Sc4AuC2Sb (space group P-6m2)
functional: DFT-r2SCAN
calculated electronic band gap: 0.00 eV

NpY2Cs2S6 (space group C2/m)
functional: r2SCAN+rVV10
electron effective mass along the a axis: 3.5 m0
electron mass parallel to the b-axis: 5.0 m0

GaZn6Ag6 (space group P6/mmm)
functional: DFT-r2SCAN
CIE 1976 lightness: 89
redness (a*): 2
CIE b*: 0.00
CIELAB chroma C*: 2

C21H16O2S (space group P1)
functional: r2SCAN+rVV10 shifted to the HSE06 gap
refractive index for 589 nm light polarised at an angle of 39° to the b-axis: 1.71
principal refractive index at 589 nm (axis inclined 40° to c): 1.92
index of refraction at 46° to the a-axis for a wavelength of 589 nm: 1.97